Simulation summary

GaAgGeS₄ (I4̄)
functional: r2SCAN meta-GGA
elastic constant (C16): -1.2 GPa

MgNiP2O7 (C2)
functional: PBEsol+U
elastic constant (C44): 100 GPa
elastic constant (C55): 71.0 GPa
elastic constant (C66): 37.9 GPa
elastic constant (C15): 11.4 GPa
elastic constant (C25): 17.8 GPa
elastic constant (C35): 12.1 GPa

FeLiSiO₄ (Pc)
functional: r²SCAN+U and HSE06
elastic constant (C44): 16.5 GPa
elastic constant (C55): 32.5 GPa
elastic constant (C66): 18.3 GPa
elastic constant (C15): -0.8 GPa
elastic constant (C25): -1.8 GPa
elastic constant (C35): 5.8 GPa

SnAlAgTe₄ (I4̄)
functional: r²SCAN+rVV10 and r²SCAN
elastic constant (C16): -1.0 GPa

SnMoO4 (I41md)
functional: r²SCAN+U and HSE06
elastic constant (C11): 456 GPa
elastic constant (C12): 29.2 GPa
elastic constant (C13): 169 GPa
elastic constant (C33): 438 GPa
elastic constant (C44): 82.8 GPa
elastic constant (C66): 39.5 GPa

AlIn₂FeO₆ (R3)
functional: r²SCAN+U and HSE06
elastic constant (C15): 5.4 GPa

C6H5O3PSn (Cc)
functional: r²SCAN+rVV10 and r²SCAN
elastic constant (C46): -6.0 GPa

BeCdSe₂ (Pmn2₁)
functional: r2SCAN meta-GGA
elastic constant (C11): 92.6 GPa
elastic constant (C12): 28.3 GPa
elastic constant (C13): 41.9 GPa
elastic constant (C22): 123 GPa
elastic constant (C23): 55.7 GPa
elastic constant (C33): 87.3 GPa

CdCu₂SiSe₃S (Cm)
functional: r2SCAN meta-GGA
elastic constant (C46): -0.6 GPa

CuS3O9 (Cc)
functional: r²SCAN and HSE06
elastic constant (C44): 22.7 GPa
elastic constant (C55): 19.0 GPa
elastic constant (C66): 14.8 GPa
elastic constant (C15): -8.6 GPa
elastic constant (C25): 2.4 GPa
elastic constant (C35): 0.5 GPa

Na3Sr(CO3)(PO4) (P21)
functional: r2SCAN meta-GGA
elastic constant (C11): 109 GPa
elastic constant (C12): 26.6 GPa
elastic constant (C13): 38.3 GPa
elastic constant (C22): 99.6 GPa
elastic constant (C23): 32.0 GPa
elastic constant (C33): 104 GPa

NaH₆TeO₆F (R3)
functional: r²SCAN+rVV10 and r²SCAN
elastic constant (C15): -3.9 GPa

CoZnGeO₄ (P4₁22)
functional: r²SCAN+U and HSE06
elastic constant (C11): 320 GPa
elastic constant (C12): 107 GPa
elastic constant (C13): 150 GPa
elastic constant (C33): 238 GPa
elastic constant (C44): 101 GPa
elastic constant (C66): 54.1 GPa

SrBaGeO₄ (P2₁2₁2₁)
functional: r2SCAN meta-GGA
elastic constant (C11): 143 GPa
elastic constant (C12): 39.9 GPa
elastic constant (C13): 47.6 GPa
elastic constant (C22): 153 GPa
elastic constant (C23): 49.2 GPa
elastic constant (C33): 149 GPa

ZnK₂P₄O₁₂ (Cc)
functional: r2SCAN meta-GGA
elastic constant (C46): 2.3 GPa

Cu₂BiLaO₂Se₂ (P4mm)
functional: r2SCAN meta-GGA
elastic constant (C11): 160 GPa
elastic constant (C12): 52.8 GPa
elastic constant (C13): 57.0 GPa
elastic constant (C33): 99.9 GPa
elastic constant (C44): 16.0 GPa
elastic constant (C66): 39.8 GPa